DFT results

crystal  system  functional  remark  electron affinity [eV]
PbI2  sheet, two layers, parallel, I over a deeper I  revPBE+D3  -  3.73
MoTe2  sheet, two layers, turned 180°, Te over a hollow  DFT-PBE  -  3.73
ZrAsBr  sheet  DFT-r2SCAN  doubtful  3.50
ordered InTe<sub>0.5</sub>Se<sub>0.5</sub>  sheet  DFT-r2SCAN  doubtful  3.98
Bi<sub>2</sub>Te<sub>2</sub>S  sheet, bilayer, one layer rotated by 180°, Te directly above Te  RPBE+D3  -  4.37
Sb<sub>2</sub>Se<sub>2</sub>Te  sheet, bilayer, parallel stacking, Se over Te  DFT (LDA)  doubtful  4.24
GaSe (gallium selenide)  sheet, bilayer, one layer rotated by 180°, Se at the hollow site  r2SCAN+D3(BJ)  -  3.66
WSeTe  sheet, bilayer, parallel stacking, Se over W  DFT (LDA)  doubtful  3.42